DFT results

When an α-PbO₂-type TiO₂ supercell of 16 formula units with 1 Ti replaced by Zn and another 1 by W (relaxed to zero stress, lowest-energy configuration sampled) is calculated with PBEsol (remark: the same calculation in r2SCAN+rVV10 missed its lab check; these methods wrongly put other TiO2 phases below rutile; the α-PbO2-type cell's phonons weren't tested), the relative energy (rutile = 0) is -9.2 meV per formula unit.

We ran r²SCAN+rVV10 on the anatase polymorph of TiO₂ with substitution of 1 Ti by B and 1 O by F in every 16 formula units (relaxed to zero stress, lowest-energy configuration sampled) (remark: this method missed its lab check; the rutile cell can't hold a distortion that may lower it; these methods wrongly put other TiO2 phases below rutile) and found that its relative energy (rutile = 0) is 25.6 meV per formula unit.

We ran PBEsol on α-PbO2-type TiO2 with 1 Y for Ti and 1 P for Ti in 16 formula units (lowest arrangement found, stress-free) (remark: the same calculation in r2SCAN+rVV10 missed its lab check; the rutile cell can't hold a distortion that may lower it; the α-PbO2-type cell is partly reconstructed; these methods wrongly put other TiO2 phases below rutile; the α-PbO2-type cell's phonons weren't tested) and found that its relative energy (rutile = 0) is -41.5 meV per formula unit.

We ran r²SCAN+rVV10 on indium- and tantalum-doped TiO₂ anatase (1 In and 1 Ta in place of titanium in 16 formula units) (relaxed to zero stress, lowest-energy configuration sampled) (remark: this method missed its lab check; the rutile cell can't hold a distortion that may lower it; these methods wrongly put other TiO2 phases below rutile) and found that its relative energy (rutile = 0) is 19.7 meV per formula unit.